Q: What does r²SCAN give for Co3Ni3In2 in Amm2?
A: The density of states N(E) averaged over approximately E_F ± 0.4 eV is 0.865 states/eV per atom, the spin polarisation of the electronic states near the Fermi level is -55.41 % and the maximum site-projected spin moment is 1.892 μB.

Q: What does HSEsol give for Ca5Ge3 in I4/mcm, tetragonal?
A: The density of states N(E) averaged over approximately E_F ± 0.4 eV is 0.394 states/eV per atom.